{"formula": "substrate-free HfO2 film 8 cation layers thick, cut parallel to the (-101) plane of the monoclinic P21/c crystal", "case": "2 H2O adsorbed on each surface per 35 Å² cell", "xc": "r2SCAN+rVV10", "remark": "not checked against measurements", "average nearest-neighbour bond length in cation plane 1 counted inwards from the surface (mean of upper and lower faces) [Å]": 2.109, "average nearest-neighbour bond length in cation plane 2 counted inwards from the surface (mean of upper and lower faces) [Å]": 2.126, "average nearest-neighbour bond length in cation plane 3 counted inwards from the surface (mean of upper and lower faces) [Å]": 2.126, "average nearest-neighbour bond length in cation plane 4 counted inwards from the surface (mean of upper and lower faces) [Å]": 2.125}
{"formula": "free-standing (001) slab of polar orthorhombic (Pca21) Hf0.5Zr0.5O2 with 12 cation layers", "case": "P ∥ c, alt. Hf/Zr planes, F⁻ ads. on (+) face, O swapped for F on (−) face, 1 each per 26 Å²", "xc": "r2SCAN+rVV10", "remark": "not checked against measurements", "avg. bond length (cation layer no. 1 from the +P surface) [Å]": 2.059, "avg. bond length (cation layer no. 2 from the +P surface) [Å]": 2.147, "avg. bond length (cation layer no. 3 from the +P surface) [Å]": 2.141, "avg. bond length (cation layer no. 4 from the +P surface) [Å]": 2.141, "avg. bond length (cation layer no. 5 from the +P surface) [Å]": 2.140, "avg. bond length (cation layer no. 6 from the +P surface) [Å]": 2.140}
{"formula": "free-standing (111) slab of cubic (Fm-3m) ZrO2 with 4 cation layers", "case": "adsorbate-free, no symmetry breaking allowed", "xc": "r2SCAN+rVV10", "remark": "not checked against measurements; keeps its phase only while its symmetry is held", "average nearest-neighbour bond length in cation plane 1 counted inwards from the surface (mean of upper and lower faces) [Å]": 2.198, "average nearest-neighbour bond length in cation plane 2 counted inwards from the surface (mean of upper and lower faces) [Å]": 2.196}